Computed values

[DFT (PBE)] CoNiCu (space group Imm2): ΔH_f = 0.09 eV per atom
[PET-OMAD-S (machine-learned potential)] TiSiC2 (space group P3m1): ΔH_f = -0.10 eV per atom
[DFT-LDA] CuInSnO4 (space group Imma): ΔH_f = -1.36 eV per atom
[TPSS] ThIrCd (space group P-62m) (remark: doubtful: it includes the strain energy of another functional's geometry): ΔH_f = -0.58 eV per atom
[PBE+D3(BJ)] WMoSe3Te (space group Pmn21), atomically thin sheet, 1-layer-thick film: ΔH_f = -0.39 eV per atom
[MACE-MPA-0+D3(BJ) (machine-learned potential)] ScYO3 (space group R32): ΔH_f = -3.72 eV per atom
[DFT (PBEsol)] Sb2SeSI2 (space group Pmn21): ΔH_f = -0.42 eV per atom
[PET-MAD-S 1.6 (machine-learned potential)] Al5PAs4 (space group Cm): ΔH_f = -0.64 eV per atom
[LAK] In2BrI (space group C2/m) (remark: doubtful: it includes the strain energy of another functional's geometry): ΔH_f = -0.84 eV per atom
[DFT-LDA] Ge2SbGaTe2Se3 (space group P3m1) (remark: doubtful: it includes the strain energy of another functional's geometry): ΔH_f = -0.16 eV per atom
[DFT (PBEsol)] TaW3Ag (space group Cm): ΔH_f = 0.29 eV per atom
[PET-MAD-S 1.6 (machine-learned potential)] Sn3GeTe4 (space group Pm-3m): ΔH_f = -0.19 eV per atom
[DFT (PBE)] defect pyrochlore CsW2O6 (remark: doubtful: it includes the strain energy of another functional's geometry): ΔH_f = -2.16 eV per atom
[DFT (PBE)] PdAg2 (space group C2/m) (remark: doubtful: it includes the strain energy of another functional's geometry): ΔH_f = -0.02 eV per atom
[MACE-MPA-0 (machine-learned potential)] Bi2OSe2 (space group P4/nmm): ΔH_f = -0.73 eV per atom
[DFT (r2SCAN)] SnSiO4 (space group I-4): ΔH_f = -2.21 eV per atom